Calculated properties

BaSrAl4O8 (P1)
functional: MACE-MPA-0 (machine-learned potential)
E_f: -3.20 eV per atom

V2WO8 (P1, #1), P1 ordered phase, 75% dissimilar pairs
functional: r²SCAN
E_f: -2.40 eV per atom

TaCo4Ti5 (P4/mmm, #123)
functional: r²SCAN
remark: doubtful: the cells may be in different spin or electronic states, so their differences needn't come from the stated change
E_f: -0.23 eV per atom

Nb3TeSe5 (Cm, #8)
functional: HSE06+D3(BJ)
remark: doubtful: it includes the strain energy of another functional's geometry
E_f: -0.86 eV per atom

SnHfReS6 (P3m1, #156)
functional: rev-vdW-DF2
E_f: -0.80 eV per atom

BaCa2CdSi2O8 (P-3m1, #164)
functional: SevenNet-0 (machine-learned potential)
E_f: -2.70 eV per atom

ZrFeCo (Imma)
functional: r²SCAN
E_f: -0.23 eV per atom

CdZn5SSe5 (P3m1)
functional: PET-MAD-S 1.6 (machine-learned potential)
E_f: -0.86 eV per atom

Cu2SiSeS2 (Cc, #9)
functional: SOGGA
E_f: -0.39 eV per atom

C6H6ClN (P21/m)
functional: rVV10
E_f: -0.14 eV per atom

Sn2GeTe6 (R-3, #148)
functional: r²SCAN+rVV10
E_f: -0.07 eV per atom

Rh3CuZn4 (Cmcm, #63)
functional: BEEF-vdW
remark: doubtful: it includes the strain energy of another functional's geometry
E_f: -0.36 eV per atom